Simulation summary

According to HSE06, a neutral vacancy on the Cu sublattice in Ag2CuAl in P2/m, No. 10 (32-atom supercell) has an electronic density of states near the Fermi level (within about 0.4 eV) of 0.235 states/eV per atom.
At the PBEsol level, Ba2GaBi5 in I4mm, No. 107 shows an electronic density of states near the Fermi level (within about 0.4 eV) of 0.528 states/eV per atom.
At the LDA level, Ca2LaYGa4Si2Ge2 in C2/m, No. 12 shows an electronic density of states near the Fermi level (within about 0.4 eV) of 0.356 states/eV per atom.
According to LDA, Sb on the Ir site in A15 V3Ir (1 in every 8 substituted) has an electronic density of states near the Fermi level (within about 0.4 eV) of 0.926 states/eV per atom.
According to PBEsol, Cl on the N site (site 5 of 8) in Cr2TiNbN4 in P1, No. 1 (1 in every 16 substituted) (remark: doubtful) has an electronic density of states near the Fermi level (within about 0.4 eV) of 0.481 states/eV per atom and a net spin magnetic moment per cell of 0.149 μB.
At the r²SCAN level, Y2PTe in P63/mmc, No. 194 shows an electronic density of states near the Fermi level (within about 0.4 eV) of 0.373 states/eV per atom.
According to HSE06, neutral Ca on the Pd site (site 2 of 2) in CaYPd6 in P-6m2, No. 187 (24-atom supercell) has an electronic density of states near the Fermi level (within about 0.4 eV) of 0.228 states/eV per atom.
According to optB88-vdW, Ge on the Sb site (site 1 of 3) in Ba2AgZn3Sb4 in C222, No. 21 (1 in every 12 substituted) (remark: doubtful) has an electronic density of states near the Fermi level (within about 0.4 eV) of 0.241 states/eV per atom.